Simulation summary

Calculations on Hf3Zr6Ti3Fe2Se4 (P31m) with MS-B86bl yield a theoretical bandgap of 0.00 eV.
With MS-B86bl, we obtain for WV2C (Cmcm) a density of states within about 0.2 eV of the Fermi energy of 0.454 states/eV per atom.
Calculations on Sr3NiNb2O9 (P-3m1) with r²SCAN-L (remark: doubtful: it includes the strain energy of another functional's geometry) yield a formation energy per atom of -2.88 eV/atom.
With PET-OMat-S (machine-learned potential), we obtain for Zn5Hg2Se7 (R3m) (remark: without LO-TO splitting) a highest-frequency Γ mode without LO–TO splitting of 220 cm-1.
Calculations on In2AlN2As (P3m1) ((0001)-plane biaxial strain: +1%) with PET-OMat-S (machine-learned potential) yield a strain energy per atom of 1.455 meV/atom and an average in-plane stress (tensile positive) of 1.354 GPa.
With PBEsol, we obtain for BaCaCdP2 (Cmc21) an electron effective mass m* of 0.35 m_e.
Calculations on LiMgFeO3 (Imm2) with r²SCAN-L yield a largest atomic spin magnetic moment of 3.876 Bohr magnetons.
With SCAN, we obtain for MoPd4Ag (Pmmm) a theoretical bandgap of 0.00 eV.
Calculations on GeSSe (Ima2) with rVV10 yield a formation energy per atom of -0.26 eV/atom.
With MEAM (force field), we obtain for MnCo7 (Fm-3m) ((001)-plane biaxial strain: +2%) a volume per atom of 11.3 Å³ per atom.
With PBEsol, we obtain for ordered Cs0.5K0.5InF3 (R3) a hole effective mass m_h* harmonically averaged over directions of 1.620 m_e.
Calculations on V8Zn (I4/mmm) (+1% strain along the [100] axis, no transverse cell relaxation) with PBEsol (remark: doubtful: the average over energy may be far from the value at the Fermi level itself, and can even change the other way) yield a density of states within about 0.2 eV of the Fermi energy of 1.229 states/eV per atom.